DFT results

## HfO8Sn3 [#65], 3 GPa
r2SCAN results
directionally averaged hole effective mass (harmonic mean): 0.980 m_0

## O4Sn3Zn [#99]
LDA results
directionally averaged hole effective mass (harmonic mean): 1.017 m_0

## AlNO4 [#152]
r2SCAN results
remark: doubtful
directionally averaged hole effective mass (harmonic mean): 6.771 m_0

## O6PbSrTi2 [#44], ε = +3% along [001], all other strain components zero
PBE+U results
directionally averaged hole effective mass (harmonic mean): 1.207 m_0

## Al2As2GaP [#156], +1.5% axial strain in the [0001] direction
PBEsol+D3 results
directionally averaged hole effective mass (harmonic mean): 0.191 m_0
energy relative to the unstrained structure: 2.047 meV per atom
longitudinal stress in uniaxial tension (+) or compression (−): 2.025 GPa

## Ga4S2SeTe, 2D form
PBEsol+D3(BJ) results
directionally averaged hole effective mass (harmonic mean): 0.220 m_0

## BaHfO6Sc2 [#123], same cell size and shape as BaAl2HfO6
PBEsol results
remark: doubtful
directionally averaged hole effective mass (harmonic mean): 0.866 m_0

## Al2O5Zn2 [#194], (10-10)-plane biaxial strain: -3%, cell clamped out of plane
PBEsol results
directionally averaged hole effective mass (harmonic mean): 1.824 m_0
energy relative to the unstrained structure: 26.82 meV per atom
mean in-plane stress (negative in compression): -14.50 GPa

## InAlO3 [R32]
revPBE results
remark: doubtful
directionally averaged hole effective mass (harmonic mean): 5.328 m_0

## ZrGeSiO6 [P2]
PBE results
remark: doubtful
directionally averaged hole effective mass (harmonic mean): 2.572 m_0

## defect chalcopyrite mercury gallium selenide [#82], (001)-plane biaxial strain: +2%, cell clamped out of plane
PBEsol results
directionally averaged hole effective mass (harmonic mean): 0.229 m_0
energy relative to the unstrained structure: 4.125 meV per atom
mean in-plane stress (negative in compression): 1.380 GPa

## AlGaInO6Sc [#146], -3% axial strain in the [0001] direction
PBE results
remark: doubtful
directionally averaged hole effective mass (harmonic mean): 2.148 m_0